First-principles data

## GeRuSc (P-62m)
HSE06 results
remark: doubtful: it includes the strain energy of another functional's geometry
formation energy: -0.96 eV/atom

## Sc2PbSnO6 (R3), +2% biaxial strain in the (0001) plane
SG4 results
energy relative to the unstrained cell: 8.800 meV/atom
mean in-plane stress, positive in tension: 5.666 GPa

## SnV2 (I4/mmm)
HSE06 results
lowest optical phonon at the zone centre (negative if imaginary): 181.1 cm⁻¹

## AlGaIn2O6 (P-6m2)
PBEsol results
static dielectric constant: 11.4